Computed values

Compound & Space group & Theory & net magnetization [Bohr magnetons per atom] \\
\hline
Al4GeO8 & C2/m, #12 & PBE0 & 0.00 \\
calcium vanadium oxide CaV3O8 & P-1, #2 & r2SCAN+U & 0.00 \\
Li2SnTeO6 & Pnn2 & r2SCAN+rVV10 & 0.00 \\
W2GeAs3 & P-4m2, #115 & r2SCAN & 0.21 \\
Fe2P3O10 & P21/m & r2SCAN+U & 0.00 \\
Ag2HgSnTeSe3 & P1 & optB86b-vdW & 0.00 \\
Na4Cu3GaO8 & P2/m & r2SCAN+U & 0.00 \\
Ni-Ir compound NiIr2 & Immm, #71 & r2SCAN & 0.00 \\